r2SCAN gives the (110) surface of VW (P4/nmm) (8.7 Å film) a mean distance to the nearest neighbour of 2.572 Å, a distance between the film's outermost nuclei of 6.457 Å and a shortest distance between two atoms of 2.547 Å.
r2SCAN predicts that the (110) surface of Cr4Rh4Ni5 (I4/m) (13.0 Å film) has a mean distance to the nearest neighbour of 2.473 Å, a distance between the film's outermost nuclei of 12.61 Å and a shortest distance between two atoms of 2.441 Å.
HSE06+D3 gives a sheet of TlOCl (Pmmn) (3 layers) a mean distance to the nearest neighbour of 2.327 Å, a height between the outermost atoms of 22.57 Å and a mean spacing of the layers of 8.386 Å.
r2SCAN gives the (110) surface of La<sub>2</sub>Ni<sub>2</sub>Ga (Cmmm, orthorhombic) (11.3 Å thick layer) a mean distance to the nearest neighbour of 2.598 Å, a distance between the film's outermost nuclei of 10.27 Å and a shortest distance between two atoms of 2.462 Å.
r2SCAN predicts that the (101) surface of Ti<sub>3</sub>MoCu<sub>2</sub> (P4/mmm, tetragonal) (11.8 Å thick layer) has a mean distance to the nearest neighbour of 2.590 Å, a distance between the film's outermost nuclei of 10.61 Å and a shortest distance between two atoms of 2.501 Å.
HSE06 predicts that the (100) surface of ordered CdS<sub>0.2</sub>Te<sub>0.8</sub> (I-4m2, tetragonal) (6.8 Å thick layer) has a mean distance to the nearest neighbour of 2.709 Å, a distance between the film's outermost nuclei of 5.056 Å and a shortest distance between two atoms of 2.512 Å.
r2SCAN gives the (001) surface of Nb<sub>10</sub>Mo (C2/m, monoclinic) (18.5 Å thick layer) a mean distance to the nearest neighbour of 2.741 Å, a distance between the film's outermost nuclei of 17.39 Å and a shortest distance between two atoms of 2.531 Å.
r2SCAN predicts that the (010) surface of Sr<sub>3</sub>In<sub>4</sub>Ge<sub>2</sub> (C2/m, monoclinic) (4.6 Å thick layer) has a mean distance to the nearest neighbour of 2.856 Å, a distance between the film's outermost nuclei of 2.967 Å and a shortest distance between two atoms of 2.712 Å.
r2SCAN gives the (110) surface of Ta<sub>2</sub>VFe (Fm-3m, cubic) (8.7 Å thick layer) a mean distance to the nearest neighbour of 2.574 Å, a distance between the film's outermost nuclei of 6.643 Å and a shortest distance between two atoms of 2.480 Å.
r2SCAN predicts that the (001) surface of AgZn<sub>4</sub> (Immm, orthorhombic) (20.4 Å thick layer) has a mean distance to the nearest neighbour of 2.666 Å, a distance between the film's outermost nuclei of 19.18 Å and a shortest distance between two atoms of 2.600 Å.
r2SCAN predicts that the (010) surface of CaPtSi (P21/c) (11.5 Å film) has a mean distance to the nearest neighbour of 2.535 Å, a distance between the film's outermost nuclei of 10.44 Å and a shortest distance between two atoms of 2.292 Å.
r2SCAN gives the (11-20) surface of HfZr<sub>2</sub>N (R-3m, rhombohedral) (8.0 Å thick layer) a mean distance to the nearest neighbour of 2.396 Å, a distance between the film's outermost nuclei of 6.393 Å and a shortest distance between two atoms of 2.085 Å.
r2SCAN predicts that the (100) surface of FePtNi<sub>2</sub> (I-4m2, tetragonal) (3.6 Å thick layer) has a mean distance to the nearest neighbour of 2.445 Å, a distance between the film's outermost nuclei of 1.984 Å and a shortest distance between two atoms of 2.423 Å.
r2SCAN gives the (010) surface of CuGe2As3 (Imm2) (11.8 Å film) a mean distance to the nearest neighbour of 2.419 Å, a distance between the film's outermost nuclei of 10.52 Å and a shortest distance between two atoms of 2.406 Å.
HSE06 gives the (010) surface of YMoN3 (P21/m) (5.4 Å film) a mean distance to the nearest neighbour of 1.897 Å, a distance between the film's outermost nuclei of 4.007 Å and a shortest distance between two atoms of 1.689 Å.
r2SCAN gives the (100) surface of MgBeZn<sub>2</sub>O<sub>4</sub> (I-42m, tetragonal) (8.8 Å thick layer) a mean distance to the nearest neighbour of 1.760 Å, a distance between the film's outermost nuclei of 8.356 Å and a shortest distance between two atoms of 1.596 Å.
r2SCAN predicts that the (010) surface of Ta2Nb7 (C2/m) (4.6 Å film) has a mean distance to the nearest neighbour of 2.689 Å, a distance between the film's outermost nuclei of 2.231 Å and a shortest distance between two atoms of 2.677 Å.
r2SCAN predicts that the (11-20) surface of Nb<sub>2</sub>CSb (R-3m, rhombohedral) (8.2 Å thick layer) has a mean distance to the nearest neighbour of 2.355 Å, a distance between the film's outermost nuclei of 7.078 Å and a shortest distance between two atoms of 2.106 Å.
r2SCAN predicts that the (001) surface of LaO<sub>3</sub> (Cmcm, orthorhombic) (10.4 Å thick layer) (remark: doubtful: the cell's symmetry or starting geometry may have kept it from a lower structure) has a mean distance to the nearest neighbour of 1.818 Å, a distance between the film's outermost nuclei of 9.520 Å and a shortest distance between two atoms of 1.273 Å.
PBEsol predicts that a (100) slab of La<sub>2</sub>IrGe (around 11 Å in thickness, indices relative to the ordered structure's axes, outermost La exchanged for Sc) has a mean distance to the nearest neighbour of 2.764 Å, a height between the outermost atoms of 9.125 Å and a distance from a replaced site to the nearest atom of the rest of the film of 2.739 Å.
r2SCAN predicts that the (101) surface of MgZrN<sub>2</sub> (I4<sub>1</sub>/amd, tetragonal) (12.0 Å thick layer) has a mean distance to the nearest neighbour of 2.131 Å, a distance between the film's outermost nuclei of 10.76 Å and a shortest distance between two atoms of 2.060 Å.
r2SCAN predicts that the (10-10) surface of CsVMo<sub>2</sub>O<sub>8</sub> (P-3m1, trigonal) (9.8 Å thick layer) has a mean distance to the nearest neighbour of 1.826 Å, a distance between the film's outermost nuclei of 7.951 Å and a shortest distance between two atoms of 1.592 Å.
PBEsol gives the (0001) surface of Li<sub>3</sub>As (P6<sub>3</sub>/mmc, hexagonal) (7.8 Å thick layer) a mean distance to the nearest neighbour of 2.515 Å, a distance between the film's outermost nuclei of 6.236 Å and a shortest distance between two atoms of 2.509 Å.
PBEsol predicts that a (110) slab of Nb<sub>3</sub>Au<sub>2</sub> (ca. 10 Å thick, outermost niobium exchanged for vanadium) has a mean distance to the nearest neighbour of 2.583 Å, a height between the outermost atoms of 7.187 Å and a distance from a replaced site to the nearest atom of the rest of the film of 2.487 Å.